Simulation summary

Sb2S3 (space group P-1), Br(S) (site 1 of 6), 1 in 24; PET-OMat-S+D3(BJ) (machine-learned potential) (remark: doubtful: it relaxed to a cell whose proportions differ from the given one's by over 8%); energy of substitution: -0.19 eV
Ti2TaSn (space group P42/mmc), Mn substituting for Ti, 1 in 16; DFT-r2SCAN (remark: doubtful: the cells may be in different spin or electronic states, so their differences needn't come from the stated change); electronic DOS in a window of about ±0.4 eV centered on the Fermi energy: 1.062 states/eV per atom; net μ_spin per cell: 8.624 Bohr magnetons